Calculated properties

Compound & Case & Theory & Remark & Net Ru growth per cycle (100 °C) [atoms/nm²] & Net Ru growth per cycle (200 °C) [atoms/nm²] & Net Ru growth per cycle (300 °C) [atoms/nm²] \\
\hline
thermal ALD of Ru on Ru(10$\bar{1}$1) using Ru(DMPD)(EtCp) followed by HCOOH & doses: 10 Pa for 2 s then 100 Pa for 10 s, with 5 s purges, dmpd: 2,4-dimethylpentadienyl & a mean-field microkinetic model on r2SCAN+rVV10//rev-vdW-DF2 (worse than guessing on published processes) & this model missed its lab check; the model has no sink for the precursor's carbon, so any that stays limits growth; no growth of Ru, with solid C favoured; that may be false, as this functional puts deposition too far uphill & 0.00 & 0.00 & 0.0065 \\